Computed values

CaCu5-type LaCo5 [P6/mmm], double counting: fixed, kelvin: 600
functional: PBEsol+DMFT at 600 K with a fixed double counting, paramagnetic
calculated paramagnetic-phase band gap from dynamical mean-field theory: 0.0 eV
DMFT mass enhancement: 2.5
Sommerfeld coefficient γ per formula unit from DMFT: 107.5 mJ/(mol K²)
max. long-lived local moment mz (DMFT, PM phase): 0.9 Bohr magnetons
largest unscreened (instantaneous) local moment along one axis within DMFT: 1.64 Bohr magnetons

PtSbAs [P2_13]
functional: r2SCAN meta-GGA
ρ_calc: 10.61 g/cm^3
E_hull (compound itself excluded from the hull): 19 meV atom⁻¹
crystal binding energy relative to isolated atoms: 4.24 eV/atom

PdSb2F12 [R-3]
functional: r²SCAN+rVV10
energy cost of F2 loss: 4.62 eV per molecule
relative mass loss Δm/m0 for the first F2 release step: 13.1 %

Ni3Sn [Pmmn]
functional: r2SCAN meta-GGA
shear modulus: 67 GPa
modulus of elasticity: 179 GPa